Formula; Symmetry; System; Method; Adhesion work on the Cu(111) surface (r2SCAN meta-GGA) [J m⁻²]; Adhesion-to-cohesion ratio for contact with copper (111) at the r²SCAN level; Interfacial energy with Cu(111) (r2SCAN) [J m⁻²]
ZrScN2; No. 166; partner: Cu(111); r2SCAN meta-GGA; 1.41; 0.45; 1.68